Q: What does r²SCAN+U give for MgNiO2 [C2/m]?
A: The formation energy is -2.2 eV/atom.

As measured, SnO2 (tetragonal, P42/mnm) has a formation enthalpy of -580.7 kJ/mol, or -2.006 eV/atom (298 K).
Q: What does r²SCAN+rVV10 give for SnO2 [Pbcn]?
A: The formation energy is -1.9 eV/atom.